[LDA on r2SCAN geometries] zinc monosulfide in F4̄3m, glide on (111) with slip vector 1/2[11̄0], shuffle set, n = 10×10²⁰ cm⁻³ (remark: not checked against measurements): γus (normal and lateral relaxation) = 655 mJ/m²
[r²SCAN] cadmium(II) telluride in F4̄3m, glide on (111) with slip vector 1/2[11̄0], shuffle set, n = 2×10²⁰ cm⁻³ (remark: not checked against measurements): γus (normal and lateral relaxation) = 387 mJ/m², normalized displacement at the GSFE curve maximum, with sideways relaxation also allowed = 0.5